Simulation summary

Formula  Space group  System  experimental value  Method  Result
C16H4Cl4N4  P-1  +0.5% biaxial strain in the (001) plane  -  r2SCAN+D3(BJ)  lattice constant a 5.782 Å; lattice constant b 6.156 Å; lattice constant c 10.31 Å; density 1.865 g/cm³; mean distance to the nearest neighbour 1.318 Å; shortest distance from N to its first shell of neighbours 1.293 Å
Ti₅Te₄  No. 87  -  a = 10.16, c = 3.77 Å (Te4Ti5 type)  PBEsol  lattice constant a 10.08 Å; lattice constant c 3.658 Å; density 6.694 g/cm³; mean distance to the nearest neighbour 2.767 Å
Ta2WB6  R-3m  +1% uniaxial strain along [11-20]  -  r²SCAN  lattice constant a 5.310 Å; lattice constant c 9.991 Å; density 12.40 g/cm³; mean distance to the nearest neighbour 1.963 Å; shortest distance from W to its first shell of neighbours 2.425 Å; longest distance from W to its first shell of neighbours 2.436 Å
ordered Mo₀.₂₅W₀.₇₅S₂  No. 44  uniaxially strained by -0.5% along [100]  -  r2SCAN+D3(BJ)  lattice constant a 3.153 Å; lattice constant b 24.76 Å; lattice constant c 5.496 Å; density 6.995 g/cm³; mean distance to the nearest neighbour 2.401 Å; shortest distance from W to its first shell of neighbours 2.398 Å